crystal	case	functional	remark	ionization energy [eV]
WSeTe	sheet, two layers, parallel, Se over W	HSE06@PBE	doubtful	4.28
PbBr₂	isolated sheet	HSE06@PBE	-	7.61
BiSbSeTe₂	isolated sheet, 180°-twisted bilayer, Te-on-Te stacking	PBE+D3	doubtful	5.72
SnS₂	isolated sheet, 180°-twisted bilayer, S-on-S stacking	r2SCAN+D3(BJ)	-	7.06
NiClBr	isolated sheet	HSE06	doubtful	7.22
CdCl₂	isolated sheet, 180°-twisted bilayer, Cl-on-Cl stacking	LDA	-	7.99
InS	isolated sheet	LDA	-	6.56
BiSbSe₃	isolated sheet, two monolayers stacked with a 180° twist, selenium above antimony	rev-vdW-DF2	-	5.61